Simulation summary

We ran r²SCAN+rVV10 on r²SCAN geometries on an additional cobalt atom in the amorphous HfSiO4 matrix (charge 0, mean over cells) (remark: not checked against measurements; a learned potential made the glass; charge or spin leaves the guest in some cells; an electronic state is unsure) and found that its overall barrier to travel 10 Å from the most stable position is 1.33 eV. When the vapor-phase oxidative addition reaction between Ir(acac)(CO)2 and CH4 yielding IrH(acac)(CH3)(CO)2 (acac: acetylacetonate) is calculated with r²SCAN-D4//ωB97X-D3(BJ) (remark: the same calculation in ωB97M-V missed its lab check on activation energies), the enthalpy of the singlet transition state relative to the separated reactants at 298 K is 159.5 kJ/mol. We ran r²SCAN on an In atom (neighbours O at 2.07, 2.11, 2.12 and 2.29 Å; H at 2.40 Å; nearest metal Zn at 2.90 Å; 1.94 Å from the defect) at an O vacancy holding one H (charge 0; as H on metal; the missing O was bonded to 2 In, 1 Ga and 1 Zn; nearest metals Zn at 1.9 Å, In at 1.9 Å, Zn at 2.7 Å, In at 2.7 Å and In at 3.5 Å) in amorphous indium gallium zinc oxide with an atomic ratio of In:Ga:Zn = 4:1:1 (remark: a learned potential made the glass; it may ionize in a larger cell; this form is never the stable one in HSE06) and found that its l = 0 component of the spin population in the atom's PAW augmentation sphere is 0.049 electrons, its l = 1 projected spin population in the atom's PAW augmentation sphere is 0.041 electrons and its n_d↑ − n_d↓ in the atom's PAW sphere is 0.011 electrons. When TiRuP (P-62m, No. 189) (r2SCAN structure) is calculated with HSE06 + Boltzmann transport with a constant relaxation time (remark: the same calculation in r2SCAN missed its lab check on Hall coefficients for a constant mean free path; a component's sign depends on the scattering that is assumed; so anisotropic that a polycrystal's value can lie far from the mean), the low-field ordinary Hall constant at 295 K for a field applied along the a direction (positive if hole-like) is 2.76 ×10⁻¹⁰ m³/C, the normal Hall coefficient at 295 K in a weak magnetic field parallel to c (negative for n-type conduction) is 12.5 ×10⁻¹⁰ m³/C and the direction-averaged initial slope dρ_H/dB of the ordinary Hall resistivity at 295 K (negative if electron-like) is 6.00 ×10⁻¹⁰ m³/C.